substitutional Si on the Ir site at the Σ3 (111)[1-10] symmetric tilt grain boundary of CsCl-type IrAl, substituting on the most compressed Ir site, one solute atom per 0.62 nm²
functional: r²SCAN
remark: not checked against measurements; the solute relaxes over 1 Å off that site
segregation energy E_seg (zero: solute substituting in bulk IrAl, negative: bound): -1.27 eV

gaseous Rh(Me-amd)(CO)2, name: dicarbonyl(N,N'-dimethylacetamidinato)rhodium
functional: ωB97M-V//ωB97X-D3(BJ)
positive-ion energy change on relaxing from the neutral's geometry: -0.39 eV

ruthenium monoaluminide (RuAl) in Pm-3m, No. 221, under a constant hydrostatic pressure of 4 GPa, in tension along [100], other stresses relaxed, stress and strain counted from the hydrostatic state
functional: r²SCAN
tensile Cauchy stress σ at a strain of 15%: 27.0 GPa
tensile Cauchy stress σ at a strain of 16.4%: 27.9 GPa
tensile Cauchy stress σ at a strain of 17.5%: 27.2 GPa
tensile Cauchy stress σ at a strain of 18.1%: 26.6 GPa
tensile Cauchy stress σ at a strain of 18.8%: 25.6 GPa
tensile Cauchy stress σ at a strain of 20%: 24.0 GPa

gaseous CBr3I, name: tribromoiodomethane
functional: PBE0-D3(BJ)//ωB97X-D3(BJ)
remark: not checked against measurements; the ion is at best metastable
AIE (cation rearranges): 9.31 eV

non-crystalline InGaZnO4, In atom (neighbours O at 2.05, 2.11, 2.15, 2.15 and 2.26 Å; nearest metal Zn at 3.02 Å; 3.24 Å from the defect) at interstitial H (charge 0; as H on metal; nearest metals Zn at 1.7 Å, Zn at 1.8 Å, In at 2.4 Å, Zn at 2.5 Å and In at 3.2 Å)
functional: LAK on r2SCAN geometries
remark: a learned potential made the glass; this form is never the stable one in HSE06
local s spin magnetization inside the PAW sphere: -0.002 electrons
p component of the local spin magnetization in the PAW sphere: -0.002 electrons
on-site d spin population (PAW sphere): 0.000 electrons

decomposition of adsorbed Al(N(CH3)2)3Br to adsorbed Al(N(CH3)2)2Br and adsorbed N(CH3)2 on Al3Ti(110) with Al termination
functional: r2SCAN+rVV10//rev-vdW-DF2
remark: this method puts whole depositions too far uphill
reaction energy E_rxn, non-interacting separate adsorbates: -1.04 eV

I-covered Pt(111) at a coverage of 11.2 I atoms/nm², starting from the clean surface, 0.80 nm² cell
functional: r2SCAN+rVV10
remark: a rebuilt layer, which a real surface needn't reach; r2SCAN+rVV10's magnetism here may be an artefact
mean net Bader charge before modification, lifted surface Pt atoms bonded to 6 added I atoms: -0.06 e
mean Bader charge of lifted surface Pt bonded to 6 I from the added atoms, after modification: 0.07 e

CH3OH* → CH2OH* + H* on Rh(111)
functional: harmonic transition-state theory on optB88-vdW//rev-vdW-DF2
remark: the same calculation in rev-vdW-DF2 missed its lab check on barriers
log10 of the forward rate coefficient in s⁻¹ at 200 °C: 5.2
log10 of the forward rate coefficient in s⁻¹ at 300 °C: 6.4
log10 of the forward rate coefficient in s⁻¹ at 400 °C: 7.3
log10 of the reverse rate coefficient in s⁻¹ per surface site at 300 °C, for unit coverages of the reacting species: 6.1
log10 of the fraction of gas-phase collisions with the surface that lead to reaction at 300 °C: -3.9

the gas-phase dissociative electron attachment e⁻ + IrO2I2 → IrOI2 + O⁻
functional: CCSD(T)//ωB97X-D3(BJ)
remark: not checked against measurements; some of this molecule's thresholds have a large triples correction
0 K thermochemical limit for the reaction: 2.07 eV

the gas-phase dissociative electron attachment e⁻ + MgI(OH) → MgI⁻ + OH
functional: B2GP-PLYP-D3(BJ)//ωB97X-D3(BJ)
remark: not checked against measurements
0 K thermochemical limit for the reaction: 2.89 eV

gas-phase dissociation Ti(C5Me5)(OMe)3⁻ → Ti(C5Me5)(OMe)2 + OCH3⁻
functional: ωB97M-V//ωB97X-D3(BJ)
remark: not checked against measurements
E_diss at 0 K: 2.62 eV

cleavage of the Hf–O bond by H2O2 (O–O bond retained) in water for the Hf(OH)3-OHf(OH)3 cluster model of HfO2, 3 further explicit waters, etchant at 1 mol/L, a path on which the metal first binds the new group
functional: ωB97M-V/C-PCM//B3LYP-D4
remark: this method missed its lab check; the change with temperature is unreliable; the metal has fewer neighbors than in many solids, so may react far more easily than its film; the metal may hold too few waters; ωB97M-V's barriers on metals are below measured ones; forms with a further bridge, which can be much lower, were left out
log10 of the reaction rate per bond in 1/s from the Eyring equation at 80 °C with 1 M etchant: 2.1

the gas-phase reaction Ti(NHMe)4 → Ti(NHMe)3 + NHMe
functional: a collision-limit estimate on PBE0-D3(BJ)
remark: not checked against measurements
upper bound on log10(k∞/s⁻¹) at 200 °C: -17.0
upper bound on log10(k∞/s⁻¹) at 300 °C: -10.7
upper bound on log10(k∞/s⁻¹) at 400 °C: -6.4

an isolated pair of neutral H and O atoms, lowest electronic state found
functional: scalar-relativistic r2SCAN
E(HOMO) at a distance of 0.6 Å: -8.33 eV
E(HOMO) at a distance of 0.7 Å: -8.15 eV
E(HOMO) at a distance of 0.8 Å: -7.98 eV

V5Si3 in I4/mcm, r2SCAN structure
functional: r²SCAN
ballistic conductance per unit area across the (001) plane: 0.269 ×10¹⁵ S/m²
ballistic conductance per unit area across the (100) plane: 0.273 ×10¹⁵ S/m²
ballistic conductance per unit area across the (110) plane: 0.286 ×10¹⁵ S/m²
ballistic conductance per unit area across the (101) plane: 0.282 ×10¹⁵ S/m²
ballistic conductance per unit area across the (111) plane: 0.286 ×10¹⁵ S/m²

the gas-phase dissociation Ga(OH2) → Ga + H2O
functional: r2SCAN-D4//ωB97X-D3(BJ)
remark: not checked against measurements
ΔE_diss(0 K): 0.24 eV

the gas-phase dissociative electron attachment e⁻ + Ru(PF3)2 → Ru(PF3) + PF3⁻
functional: B2GP-PLYP-D3(BJ)//ωB97X-D3(BJ)
remark: not checked against measurements; a ground state's spin is unsure
0 K thermochemical limit for the reaction: 2.09 eV

monolayer HfS2 supported by a polar CuInP2S6 monolayer, √3×√3 on 1×1 cells, rotated by 30°, the polar layer strained to fit, the polar layer's dipole towards HfS2, which lies on its side with the Cu
functional: rev-vdW-DF2 with spin-orbit coupling
remark: not checked against measurements
valence band offset (HfS2 VBM minus polar-layer VBM): -0.322 eV
HfS2 VB edge position relative to E_vac below the polar layer: -6.910 eV
conduction band offset of HfS2 relative to the polar layer: -0.647 eV
HfS2 CBM referenced to the vacuum level on the polar-layer side: -5.801 eV

amorphous Al2O3/amorphous InGaZnO4 heterostructure, O atom (bonded to 1 H at 1.00 Å, 1 Sn at 1.97 Å and 1 Zn at 2.03 Å; bonded to the added H and Sn; 0.6 Å into the amorphous InGaZnO4 from the interface) at Sn on Ga's site with added H (charge +2; 0.5 Å into the amorphous InGaZnO4 from the interface) in a stack
functional: r2SCAN ΔSCF on HSE06 geometries
remark: atoms' shifts narrowly missed their lab check; one small model of the interface; includes a wider rearrangement of the stack; atoms move off their sites
XPS binding-energy shift of O 1s from the same atom's defect-free value: 1.34 eV

PH3 adsorbed on AlN(0001) with NH2 on 3/4 of the top Al atoms and NH3 on the remaining 1/4, coverage 1.00 per nm², intact
functional: r2SCAN+rVV10
remark: the slab has an unscreened polarization field
closest-contact distance between adsorbate P and surface N atoms not bonded to each other: 3.28 Å
largest change in P-H bond length on adsorption: 0.004 Å

clean Ir(111), Si atom (in C2H6ClSi; bonded to 2 C and Cl, and to Ir of the surface) of reacted SiMe2Cl2 (split into C2H6ClSi (on Ir) and Cl (on Ir)), coverage 0.98 per nm²
functional: PBEsol ΔSCF on r2SCAN+rVV10 geometries
remark: its lab check passed, but had no case like this; other products may be lower
Si 2p3/2 BE (vs. EF, one-point calibration to experiment): 100.03 eV

SiH4 on clean Ni(111), coverage 1.20 per nm², reacted: split into SiH3 (on Ni) and H (on Ni), 1 Si-H bond opened
functional: r2SCAN+rVV10 in VASP
remark: this method missed its lab check
energy change on reactive adsorption of the gas-phase molecule (negative if exothermic): -2.46 eV

gas-phase dissociation SbH2(NHMe)⁺ → SbH2 + NHMe⁺ (rearranged)
functional: ωB97M-V//ωB97X-D3(BJ)
remark: not checked against measurements
E_diss at 0 K: 0.14 eV

amorphous In-Ga-Zn oxide (In:Ga:Zn = 3:2:1), O atom (bonded to 3 In and 1 Zn; 3.70 Å from the defect) at interstitial H (charge -1; as H on metal; nearest metals Ga at 1.6 Å, In at 2.5 Å, In at 2.7 Å, Ga at 3.2 Å and Ga at 3.3 Å)
functional: r²SCAN
remark: not checked against measurements; a learned potential made the glass; usually not the lowest form at this charge; includes a lasting rearrangement of the glass; without the cell's charged background, about 0.2 eV higher per unit of positive charge; with the core hole its sign may differ
O 1s binding energy shift without final-state effects, relative to the O average in the defect-free film: 0.44 eV
initial-state O 1s core-level binding energy shift relative to the same atom in the defect-free structure: 0.24 eV

the gas-phase dissociation tBuCHO → tBu + HCO, parent molecule: 2,2-dimethylpropanal
functional: CCSD(T)//ωB97X-D3(BJ)
remark: not checked against measurements
ΔE_diss(0 K): 3.45 eV

a 3-atom Re cluster on graphene, lowest form found, unreacted with the surface
functional: r2SCAN+rVV10
remark: this method missed its lab check
Eb/n relative to isolated adatoms (positive = attractive): 2.86 eV
E_(N−1) + E1 − EN (adsorbed clusters and isolated adatom): 3.96 eV
per-atom energy with the bulk metal as zero: 4.89 eV
binding energy per atom relative to free atoms (positive = bound): 3.07 eV

a-InGaZnO (In:Ga:Zn = 1:2:1), In atom (bonded to 5 O; 3.10 Å from the defect) at an O vacancy holding two H (charge 0; as two H on metals; the missing O was bonded to 1 In, 2 Ga and 1 Zn; nearest metals Ga at 1.8 Å, Ga at 2.1 Å, In at 2.1 Å, Zn at 2.6 Å and Zn at 3.6 Å)
functional: r²SCAN
remark: not checked against measurements; a learned potential made the glass; with the core hole its sign may differ
In 1s binding energy shift without final-state effects, relative to the In average in the defect-free film: 0.03 eV
initial-state In 1s core-level binding energy shift relative to the same atom in the defect-free structure: -0.01 eV

clean (001)-oriented C54 TiSi2 surface, O atom (bonded to C, and to Si and Ti of the surface) of intact adsorbed CoCp(CO)2, coverage 0.64 per nm²
functional: RPBE ΔSCF on r2SCAN+rVV10 geometries
remark: its lab check passed, but had no case like this; the thin slab distorts; the surface is metastable, as it has a lower form; at best metastable, as a reacted form is lower; a bond of the surface opens
O 1s BE (vs. EF, one-point calibration to experiment): 531.62 eV

one fluorine atom introduced into the amorphous WSi2 structure, in one cell, at the highest saddle of the easiest endless path, with nearby atoms Si 1.70, W 2.15, Si 2.49 Å away, without zero-point energy
functional: r²SCAN
remark: not checked against measurements; a most stable site has a host atom moved to another place, and a lower one may have been missed; an unconverged hop may be higher; for H in metallic glasses such barriers are mostly above the measured ones; a learned potential made the glass
diffusivity activation energy (Ea): 2.60 eV

gaseous SiHF, name: fluorosilylene
functional: ωB97X-D3(BJ)
Si–H distance: 1.534 Å
Si–F distance: 1.617 Å
θ(F–Si–H): 96 °

polar orthorhombic hafnium dioxide in Pca2_1, No. 29, V_O–V_O center, in its lowest form at each charge
functional: DD-r2SCAN
remark: its two charges lie on unlike sites or axes; not checked against measurements
(-2/-4) thermodynamic transition level above the valence band edge: 5.91 eV
pressure derivative of the (-2/-4) level position above the valence-band maximum: 19 meV/GPa
pressure coefficient of the depth of the (-2/-4) charge transition level below the conduction band edge: -7 meV/GPa

pair of neutral N and K atoms in vacuum, lowest electronic state found, positive if the K end is positive
functional: scalar-relativistic r2SCAN
electric dipole moment μ(r = 1.4 Å): 5.04 D
electric dipole moment μ(r = 1.5 Å): 5.39 D
electric dipole moment μ(r = 1.6 Å): 5.72 D
electric dipole moment μ(r = 1.8 Å): 5.93 D
electric dipole moment μ(r = 2 Å): 7.02 D
electric dipole moment μ(r = 2.2 Å): 8.04 D